{"formula": "Mn2F5", "sg": "No. 2", "xc": "r2SCAN+U", "formation energy [eV per atom]": -2.83}
{"formula": "LuSc2ReC4", "sg": "No. 71", "xc": "DFT (r2SCAN)", "volume [Å³ per atom]": 12.1}
{"formula": "KPt4B4", "sg": "No. 87", "xc": "DFT (r2SCAN)", "density [g/cm³]": 11.52, "cohesive energy [eV/atom]": 5.63, "states at Fermi level [per eV per atom]": 0.31}
{"formula": "LiCo(CN2)2", "sg": "No. 164", "case": "spin polarisation off", "xc": "DFT (r2SCAN)", "formation energy [eV per atom]": -0.16}